According to unimolecular rate theory on CCSD(T)//PBE0-D3(BJ), gaseous cyclo[C(CHCHO)CHCHCHCH] (10 Pa in 100 Pa N2) (remark: the same calculation in ωB97M-V missed its lab check on main-group rates; faster routes may be missing) has a log10 of an upper bound on the total one-step unimolecular decomposition rate in s⁻¹ at 100 °C of -28.4, a log10 of an upper bound on the total one-step unimolecular decomposition rate in s⁻¹ at 200 °C of -18.8, a log10 of an upper bound on the total one-step unimolecular decomposition rate in s⁻¹ at 300 °C of -12.5, a log10 of an upper bound on the total one-step unimolecular decomposition rate in s⁻¹ at 400 °C of -8.1 and a temperature at which the upper bound on the total single-step unimolecular decomposition rate constant reaches 0.01 s⁻¹ of 615 °C.
According to unimolecular rate theory on ωB97M(2)//PBE0-D3(BJ), gaseous CoH(PF3)4 (10 Pa in 100 Pa N2) (remark: the same calculation in ωB97M-V missed its lab check on main-group rates) has a log10 of an upper bound on the total one-step unimolecular decomposition rate in s⁻¹ at 300 °C of -1.4 and a log10 of an upper bound on the total one-step unimolecular decomposition rate in s⁻¹ at 400 °C of 1.8.
According to unimolecular rate theory on r2SCAN-D4//PBE0-D3(BJ), gaseous RuH2(PF3)4 (10 Pa in 100 Pa of N2) (remark: the same calculation in ωB97M-V missed its lab check on main-group rates) has a log10 of an upper bound on the total one-step unimolecular decomposition rate in s⁻¹ at 200 °C of -0.1 and a log10 of an upper bound on the total one-step unimolecular decomposition rate in s⁻¹ at 300 °C of 2.9.